Formula	Symmetry	Theory	−Re(ε)/Im(ε) at a wavelength of 250 nm
cubic As3BiIn4	P-43m	r2SCAN+rVV10	0.313